Within r2SCAN+rVV10, a free-standing (100) film of 6 cation layers cut from monoclinic (P21/c) HfO2 (at +3% biaxial strain, bare) (remark: this method missed its lab check) is found to have a relative change in interlayer spacing from the bulk value for cation layers 1 and 2 (layer 1 at the surface, mean of the two faces) of -2.4 %, a relative change in interlayer spacing from the bulk value for cation layers 2 and 3 (layer 1 at the surface, mean of the two faces) of 0.1 % and a relative change in interlayer spacing from the bulk value for cation layers 3 and 4 (layer 1 at the surface, mean of the two faces) of -0.2 %.
blue gold (AuIn2) (r2SCAN-optimized geometry) was studied in r2SCAN meta-GGA, where its ρλ at constant λ equals 11.1 ×10⁻¹⁶ Ω m².
Within r2SCAN meta-GGA, an In atom (with a share of the trapped electrons; neighbours O at 2.12, 2.15, 2.26 and 2.29 Å; nearest metal Zn at 2.99 Å; 2.86 Å from the defect) at interstitial H (charge -1; as a hydroxyl; nearest metals Zn at 2.6 Å, Zn at 2.7 Å, In at 2.7 Å, In at 2.9 Å and Zn at 3.4 Å) in amorphous-phase InGaZnO4 (remark: such values missed their lab check, which had only other elements; a learned potential made the glass; it may ionize in a larger cell; metals trap two of the electrons, and in HSE06 such forms are almost never as stable as charge +1) is found to have a ¹¹⁵In quadrupolar coupling constant C_Q of 192 MHz and an electric-field-gradient (EFG) asymmetry η of 0.47.
A surface Si atom (bonded to 2 Si and 4 Ti, and to C of the adsorbate; 0.2 Å above the adsorbate-free surface's top heavy atom) beside reacted InMe3 (split into C2H6In (on Si and Ti) and CH3 (on Si)) on clean C54 TiSi2(001) surface (adsorption density 0.64 nm⁻²) was studied in RPBE ΔSCF on r2SCAN+rVV10 geometries (remark: its lab check passed, but had no case like this; the thin slab distorts; the surface is metastable, as it has a lower form; other products may be lower), where its Si 2p3/2 binding energy (referenced to the Fermi level, calibrated to one measured line) equals 99.42 eV and its binding energy offset of the silicon 2p3/2 photoemission peak from the substrate's own peak equals 0.34 eV.
HF* → F* + H* on F-precovered Mo(321) (10.8 F atoms/nm²) (cell cross-section 1.11 nm^2) was studied in harmonic transition-state theory on RPBE//rev-vdW-DF2 (remark: the barrier may be too high, as the path starts above the reactants' lowest state), where its log10 k_fwd (s⁻¹) at 200 °C equals 4.6, its log10 k_fwd (s⁻¹) at 300 °C equals 5.9, its log10 k_fwd (s⁻¹) at 400 °C equals 6.8, its log₁₀(k_−1/s⁻¹), reverse step, per site with θ = 1 for each reacting adsorbate, T = 300 °C equals 3.7 and its log10 γ (reaction probability per gas-phase collision with the surface, no blocking by the layer, 300 °C) equals -8.8.
Substitutional Si on the N site at the (10-10) IDB* in AlN in P6_3mc (charge state -1) was studied in r2SCAN meta-GGA, where its net atomic charge of Si from Bader analysis, site nearest the fault plane equals -2.88 e, its distance between silicon and its closest atom, for Si on the site nearest the fault plane equals 2.177 Å, its Bader charge of Si far from the fault equals -2.84 e and its shortest bond length of Si in the bulk-like region away from the fault equals 2.189 Å.
MgAl2 in I4_1/amd was studied in r2SCAN with spin–orbit coupling (remark: not checked against measurements), where its specific Sharvin conductance, (001) plane equals 0.917 ×10¹⁵ S/m², its specific Sharvin conductance, (100) plane equals 0.998 ×10¹⁵ S/m², its specific Sharvin conductance, (110) plane equals 1.03 ×10¹⁵ S/m², its specific Sharvin conductance, (101) plane equals 0.995 ×10¹⁵ S/m², its specific Sharvin conductance, (111) plane equals 1.03 ×10¹⁵ S/m² and its orientation-averaged ballistic conductance per unit area equals 0.985 ×10¹⁵ S/m².
gaseous RuClBr2⁺ (cation of: dibromochlororuthenium) was studied in ωB97M-V//ωB97X-D3(BJ) (remark: a ground state's spin is unsure), where its lowest-energy spin multiplicity equals 3.
Within transition-state theory with Eckart tunneling on PW6B95-D3(BJ)//ωB97X-D3(BJ), the gas-phase reaction HCl + cyclo[NHSiH2NHSiH2] → NH2SiH2NHSiH2Cl (second reactant: a molecular model of a silazane ring of two Si; surface modeled: silicon nitride) (remark: not checked against measurements; a structure keeps a stray imaginary mode) is found to have a log10 of the high-pressure-limit rate constant (cm³ molecule⁻¹ s⁻¹) at 100 °C of -16.5, a log10 of the high-pressure-limit rate constant (cm³ molecule⁻¹ s⁻¹) at 200 °C of -15.9, a log10 of the high-pressure-limit rate constant (cm³ molecule⁻¹ s⁻¹) at 300 °C of -15.4 and a log10 of the high-pressure-limit rate constant (cm³ molecule⁻¹ s⁻¹) at 400 °C of -15.1.
Within RPBE, V_Al on the Al–Sc-terminated L1_2 Al3Sc(100) surface (unreconstructed, termination with the lowest surface energy) (remark: the same calculation in r2SCAN missed its lab check on pure metals' adatoms; uses lower magnetic states in which it wasn't relaxed) is found to have a migration energy Em of 2.44 eV and an activation energy for diffusion (formation + migration), stoichiometric crystal at 300 °C of 3.45 eV.
a freestanding (100)-oriented antipolar Pbca ZrO2 thin film with a thickness of 6 cation layers (indexed with a = 10.1 Å, b = 5.3 Å, c = 5.1 Å, 1 × (3 O → 2 N) per face per 27 Å² cell) was studied in one-shot HSE06 on r2SCAN+rVV10 orbitals and geometries (remark: not checked against measurements; the k-mesh can miss a band edge), where its bulk-referenced electron affinity (average of the two surfaces) equals 1.31 eV.
BaCuP in P6_3/mmc (r2SCAN-optimized geometry) was studied in HSE06 + Boltzmann transport with a constant mean free path (remark: not checked against measurements; its Fermi surface is small, so slight doping could change this greatly), where its transverse orbital magnetoresistance Δρ/ρ at Bλ = 100 T nm (averaged over three axes) equals 6.9 %, its transverse orbital magnetoresistance Δρ/ρ at Bλ = 1000 T nm (averaged over three axes) equals 410 %, its orbital LMR at B × MFP = 100 T nm (mean of three axes) equals 0.16 % and its orbital LMR at B × MFP = 1000 T nm (mean of three axes) equals 1.6 %.
A substitutional Mg impurity at the C site in 4H-SiC in P6_3mc (polytype 4H, site C(k), defect charge +4, Mg off-site after relaxation, similar to interstitial + adjacent vacancy) was studied in DFT (PBEsol) (remark: from a small supercell, whose images affect the defect strongly; rough, as an atom is too loosely held to be harmonic), where its smallest eigenvalue of the on-site force-constant matrix of Mg equals 2.1 eV/Å², its middle eigenvalue of the on-site force-constant matrix of Mg equals 6.5 eV/Å² and its on-site force constant of Mg along the stiffest direction equals 16.4 eV/Å².
Y on Mg's site in MgO in Fm-3m (in the growth that favours it most, with chemical potentials relative to the elements of -0.77 eV for Y and 0 eV for Mg) was studied in r2SCAN with HSE06 band edges + a polaron self-interaction correction (remark: not checked against measurements), where its formation energy (charge 0, Fermi level at VBM) equals 3.12 eV.
An ordered monolayer of the phosphonic acid C10H6F17O3P (R-PO(OH)2 → RPO3H* + H*, R = 1H,1H,2H,2H-perfluorodecyl, H* on a surface anion) on pristine (101) face of TiO2 in the anatase structure (2.07 molecules/nm², 2 per cell) was studied in BEEF-vdW on rev-vdW-DF2 geometries (remark: not checked against measurements), where its reaction energy per molecule relative to the uncoated surface and gas-phase molecules (negative = favorable) equals -2.34 eV.
Within r2SCAN molecular dynamics, one impact of a neutral 5 eV H atom on rearranged form of amorphous SiO2 with F (incidence ⊥ surface, F 0.56 Å off the incident axis at depth 1.4 Å, Si 0.92 Å off it at depth 2.3 Å, slab T = 0 K, depth from the top host atom (+ below, − above)) (remark: one trajectory, not a mean; a learned potential made the glass) is found to have a kinetic energy of the substrate at t = 0.3 fs of 0.00 eV, a kinetic energy of the substrate at t = 2.3 fs of 0.00 eV, a kinetic energy of the substrate at t = 4.4 fs of 0.00 eV, a kinetic energy of the substrate at t = 6.7 fs of 0.03 eV, a kinetic energy of the substrate at t = 8.6 fs of 0.16 eV and a kinetic energy of the substrate at t = 10.3 fs of 0.42 eV.
An O atom (bonded to 3 In; 3.51 Å from the defect) at interstitial H (charge -1; as a hydroxyl; nearest metals In at 2.6 Å, Ga at 2.7 Å, In at 2.7 Å, In at 2.7 Å and In at 2.8 Å) in amorphous phase of In-Ga-Zn-O with 10:1:1 cation stoichiometry was studied in r2SCAN meta-GGA (remark: not checked against measurements; a learned potential made the glass; it may ionize in a larger cell; metals trap two of the electrons, and in HSE06 such forms are almost never as stable as charge +1; without the cell's charged background, about 0.2 eV higher per unit of positive charge; with the core hole its sign may differ), where its initial-state O 1s binding energy relative to the average for oxygen in the defect-free film equals -0.13 eV and its initial-state O 1s core-level binding energy shift relative to the same atom in the defect-free structure equals 0.14 eV.
Within r2SCAN meta-GGA, Na substituted at the W position in non-crystalline WN (unweighted average over sites) (remark: a learned potential made the glass) is found to have an atoms-in-molecules (AIM) charge on Na of 0.82 e, an atomic volume of Na from Bader analysis of 6.6 Å^3, a magnetic moment on Na of 0.0 μ_B and a separation of the sodium atom from its closest neighbor of 2.19 Å.
Within r2SCAN on HSE06 geometries, interstitial Fe in alpha-Al2O3 (charge -1, spin 1/2, about C1 symmetry, nucleus: O with 4 Al at 1.87 to 1.98 Å, 2.53 Å from the atom with the most spin) (remark: this charge is never the stable one; in a test radical the isotropic part was over 25% off the all-electron value) is found to have a ¹⁷O isotropic hyperfine coupling constant of -24.2 MHz and an anisotropic ¹⁷O hyperfine coupling constant b (A∥ = a + 2b) of -2.88 MHz.
the reactant complex of the gas-phase reaction Al(CH3CH(CH3)O)(CH3)2 + Si(O)(OSiH3)3 → Al(CH3C(CH3)O)(CH3)2 + Si(OH)(OSiH3)3 (doublet; second reactant: a molecular model of a non-bridging oxygen, which is an Si-O radical; surface modeled: silica) was studied in r2SCAN-D4//ωB97X-D3(BJ) (remark: not checked against measurements), where its enthalpy relative to the separated reactants at 298 K equals -291.8 kJ/mol.
CO adsorption on OH- and H-covered Si(100)-2×1, one OH and one H per dimer, all OH on the same side of the row (coverage 0.85 per nm², reacted: its C on 2 Si, inserted into a surface bond, and in the surface 1 Si-Si bond opened) was studied in ωB97M-V//r2SCAN+rVV10 (remark: not checked against measurements; other products may be lower), where its reactive adsorption energy E_ads vs. gas-phase adsorbate (more negative = stronger binding) equals -0.10 eV.
Within ωB97M-V//ωB97X-D3(BJ), the gas-phase dissociative electron attachment e⁻ + Mo(cod)(CO)2 → Mo(CO)2⁻ + cod (cod: 1,5-cyclooctadiene) (remark: not checked against measurements) is found to have a thermodynamic threshold energy at 0 K of 1.76 eV.
gaseous CH2FCl⁺ (doublet, cation of: chlorofluoromethane) was studied in ωB97X-D3(BJ), where its centre-to-ligand C–H distance equals 1.117 Å, its C-F internuclear distance equals 1.308 Å, its C-Cl internuclear distance equals 1.737 Å, its ∠Cl–C–F equals 114 degrees, its ∠Cl–C–H equals 105 degrees and its ∠F–C–H equals 113 degrees.
Within r2SCAN meta-GGA, an O atom (bonded to 1 In and 3 Zn; 3.04 Å from the defect) at interstitial H (charge +1; as a hydroxyl; nearest metals Zn at 2.1 Å, Zn at 2.4 Å, In at 2.6 Å, In at 2.7 Å and Zn at 2.7 Å) in a-In-Zn-O (cation ratio In:Zn = 1:3) (remark: not checked against measurements; a learned potential made the glass; includes a lasting rearrangement of the glass; without the cell's charged background, about 0.2 eV higher per unit of positive charge; with the core hole its sign may differ) is found to have an initial-state O 1s binding energy relative to the average for oxygen in the defect-free film of 0.35 eV and an initial-state O 1s core-level binding energy shift relative to the same atom in the defect-free structure of -0.09 eV.
thermal atomic layer deposition of rhodium on the Rh(111) surface from Rh(Me-amd)(CO)2 and N2O (doses: 10 Pa for 2 s then 100 Pa for 10 s, with 5 s purges, Me-amd: N,N'-dimethylacetamidinate) was studied in a mean-field microkinetic model on r2SCAN+rVV10//rev-vdW-DF2 (worse than guessing on published processes) (remark: this model missed its lab check; the model has no sink for the precursor's carbon, so any that stays limits growth; the slab's lower magnetic state isn't used; unlimited, CVD-like growth from an endless supply of gas, with solid C favoured), where its net GPC (Rh, 400 °C) equals 13 atoms/nm².
the gas-phase dissociation Rh(allyl)2⁺ → Rh(allyl) + allyl⁺ was studied in ωB97M-V//ωB97X-D3(BJ) (remark: not checked against measurements), where its dissociation energy (T = 0 K) equals 4.23 eV.
the transfer of one O atom from adsorbed CH2C(CH2)CH2O to the Ru(10-11) surface to leave adsorbed trimethylenemethane (TMM) (tmm: trimethylenemethane) was studied in rev-vdW-DF2, where its r(C···O) of the scissile bond in the transition structure equals 1.93 Å, its magnitude of the imaginary frequency at the transition state in the rigid-slab approximation equals 464 cm^-1, its transition-state net Bader charge of the adsorbate equals -1.07 e and its ZPE correction to the forward barrier equals -0.09 eV.
Within ωB97M-V/C-PCM//B3LYP-D4, the In-As bond-breaking step in wet etching of InAs (modeled by the InCl2(H2O)-AsH2 cluster) by liquid water (+3 explicit H2O, pure H2O, hydrolysis) (remark: this method missed its lab check; the change with temperature is unreliable; the metal has fewer neighbors than in many solids, so may react far more easily than its film; the metal may hold too few waters; ωB97M-V's barriers on metals are below measured ones) is found to have a log10(k_Eyring/s⁻¹) per bond at 80 °C in pure water of -3.3 and a log10(k_Eyring/s⁻¹) per bond at 160 °C in pure water of -2.0.
Within ωB97M-V//ωB97X-D3(BJ), the gas-phase dissociation Si(NMe2)2 → Si(NMe2) + NMe2 (remark: not checked against measurements) is found to have a D_0 of 3.60 eV.
wz-AlN with a cation-site Dy concentration of 33.3% (zero stress, one Al32Dy16N48 special quasirandom structure (SQS)) was studied in HSE06 hybrid DFT (remark: the same calculation in r2SCAN+rVV10 missed its lab check), where its k_t² equals 12.3 %.
The reaction Sb (adatom) + As (top layer) → Sb (top layer) + As (adatom) (incorporation of an adatom) on adsorbate-free GaAs(110) (periodic surface cell, 1.35 nm²) was studied in rev-vdW-DF2//r2SCAN+rVV10 (remark: not checked against measurements), where its E_incorp (negative if energetically favourable) equals 0.31 eV.
Within scalar-relativistic PBE0, an isolated pair of neutral S and Os atoms (lowest electronic state found, relative to the separate atoms) (remark: not checked against measurements; lacks spin-orbit coupling, which matters here) is found to have an interaction potential at an internuclear distance of 1.6 Å of 1.755 eV, an interaction potential at an internuclear distance of 1.8 Å of -2.833 eV and an interaction potential at an internuclear distance of 2 Å of -4.294 eV.